[DFT-PBEsol] InGaP₂ in P1, No. 1, Ru_Ga defect (site 1 of 2), 1 of 8 replaced: ΔE_sub = 1.68 eV
[DFT-r2SCAN] Nb₂CuC MAX phase, Vac_Nb[0] defect, 32-atom host supercell: average outward movement of the atoms coordinating the defect site = 0.073 Å, max. displacement of host atoms = 0.253 Å